Simulation summary

DFT-r2SCAN predicts that MAX-phase Ti2GeC has a V/N of 13.3 Å3/atom.

DFT-r2SCAN predicts that SrRh2Al3 (P6/mmm, No. 191) has a bulk modulus B of 108 GPa.

HSE06+D3 predicts that CaPb23O24 (Amm2) has a calculated SOC-corrected band gap of 1.81 eV, a mass density of 9.43 g cm⁻³ and an energy above the lowest-energy combination of other phases of 23 meV atom⁻¹.

the study of adsorption in HSE06+D4 (starting from r2SCAN's structures) predicts that a (001)-oriented surface of TaNiSi (Pnma, No. 62) has a HSE06+D4 adsorption energy of hydrogen of -1.22 eV.

r2SCAN+rVV10 gives RbDySe4 (P4/nbm, No. 125) a formation energy from the elements of -1.37 eV per atom.

DFT-r2SCAN gives the (10-10) surface of Sm2Co15Ga2 (R-3m) a surface energy σ of 1.96 J m⁻².

r2SCAN+U predicts that KV3Si2O9 (P63/mmc, No. 194) has a magnetic moment per atom of 0.00 Bohr magnetons per atom.

r2SCAN, against HSE06's band edges predicts that Cr on Cu's site in Cu2HgGeSeS3 (Cm) has a donor level below the CBM of 0.09 eV and a min(ET − EV, EC − ET) for the deepest defect level of 0.32 eV.